Simulation summary

According to r2SCAN, a neutral F interstitial in Ba4P2S (I4_1/amd, #141) (28-atom host supercell) has a net spin magnetisation per cell of 1 μ_B. At the PBEsol level, Ga substituting for Cd (site 2 of 2) in Pb4Cd3SeTe6 (P-1) (1 in 6) shows a calculated energy gap between occupied and unoccupied states of 0.000 eV. According to PBEsol, Se substituting for Te (site 2 of 2) in RbScTe2 (R3m) (1 in 14) has a calculated largest eigenvalue gap in the neighborhood of the Fermi level of 0.806 eV and a calculated energy gap between occupied and unoccupied states of 0.806 eV. At the PBEsol level, Sb replacing S in KNa2PO3S (Cm, #8) (1 out of 4) shows a net spin magnetisation per cell of 1 μ_B and a largest single-site spin moment (m_max) of 0.281 μ_B. At the rVV10+SOC level, UB2C(001) surface (Pmma, #51) (d_slab = 8.1 Å) (remark: doubtful: it includes the strain energy of another functional's geometry) shows a surface energy per unit area of 3.2 J/m2. At the HSE06 level, a neutral Si interstitial in Sn4Ge9Si3 (P1) (32-atom cell) shows a calculated energy gap between occupied and unoccupied states of 0.000 eV. At the HSE06 level, Ta replacing Nb (4-fold site) in sodium triniobate (NaNb3O8) (Pmmn, #59) (1 out of 12) (remark: doubtful: two programs disagree under PBEsol) shows a substitutional energy of -0.6 eV. According to PBEsol, Au5In9Sn (Cm, #8) has a density of states within about 0.4 eV of the Fermi energy of 0.334 states/eV per atom. At the HSE06 level, AgCu3(001) surface (Imma, #74) (d_slab = 14.7 Å) shows a calculated band-gap energy of 0.0 eV. At the rMS-RPBEl level, NpPt(010) surface (Cmcm, #63) (d_slab = 20.6 Å) shows a work function Φ of 2.8 eV. According to r2SCAN+SOC, Ba3Pd4Zn4(001) surface (I-43m, #217) (d_slab = 7.9 Å) has a density of states within about 0.2 eV of the Fermi energy of 0.475 states/eV per atom. According to HSE06, a neutral P-site vacancy in RbNaCuP (P2_1/m, #11) (32-atom host supercell) (remark: doubtful: the result may have an error that comes from the set-up or the analysis) has a largest single-site spin moment (m_max) of 0.033 μ_B.